First-principles data

Q: What does r2SCAN+rVV10 give for Mg<sub>4</sub>MnSe<sub>5</sub> (space group I-4, #82)?
A: The bulk over shear modulus is 3.14, the longitudinal sound speed is 4.58 km/s, the transverse sound speed is 2.17 km/s, the mean sound speed is 2.44 km/s, the Debye temperature is 245 K and the minimum lattice thermal conductivity is 0.57 W/(m K).

Task: estimate the DFT (r2SCAN) result for YCmO4 (space group R-3m).
Answer: site moments (Cm) 5.43 μB

Q: What does r2SCAN+rVV10 give for La2Si2I (space group Imma)?
A: The mean Bader basin volume (La) is 25.1 Å³, the mean Bader basin volume (Si) is 24.9 Å³ and the mean Bader basin volume (I) is 46.6 Å³.

Task: estimate the r2SCAN+U result for CoMnCrO<sub>4</sub> (space group P4<sub>1</sub>22, #91).
Answer: net magnetic moment 0.57 μB/atom

Q: What does DFT (r2SCAN) give for Sc<sub>5</sub>Bi<sub>3</sub> (space group Pnma, #62)?
A: The formation energy is -0.71 eV/atom.

Q: What does r2SCAN+U give for KV<sub>4</sub>O<sub>8</sub> (space group C2/m, #12)?
A: The shear modulus is 56.2 GPa, the Young's modulus is 149 GPa, the Poisson ratio is 0.33, the density is 4.22 g/cm³, the hydrostatic bulk modulus is 144 GPa and the universal anisotropy index is 1.6.

Task: estimate the DFT (r2SCAN) result for Mn<sub>2</sub>FeGe<sub>3</sub> (space group Cmmm, #65).
Answer: states at the Fermi level per eV per atom of its element (Mn 3d) 0.51, states at the Fermi level per eV per atom of its element (Fe 3d) 0.46, states at the Fermi level per eV per atom of its element (Ge 4s) 0.033 and states at the Fermi level per eV per atom of its element (Ge 4p) 0.20

Q: What does r2SCAN+rVV10 give for PaHCl<sub>6</sub> (space group P-1, #2)?
A: The mean Bader basin volume (Pa) is 17.8 Å³, the mean Bader basin volume (H) is 2.6 Å³ and the mean Bader basin volume (Cl) is 31.5 Å³.